Ac2SiI2 [P-3m1], +2% biaxial strain in the (0001) plane by rMS-RPBEl → hole conductivity effective mass (directional harmonic mean) 0.602 m_e
W2TiO8 [P-3m1, no. 164] by LDA+U → hole conductivity effective mass (directional harmonic mean) 3.610 m_e
beta-quartz GeO2 [P6222] by TASK (remark: doubtful) → hole conductivity effective mass (directional harmonic mean) 3.699 m_e
Sr2CN2Cl2 [P-3m1, no. 164] by rSCAN (remark: doubtful) → hole conductivity effective mass (directional harmonic mean) 3.223 m_e